Calculations on Ba2Bi2Se7 (Imma) with DFT-PBEsol yield a formation energy of -0.8 eV atom⁻¹.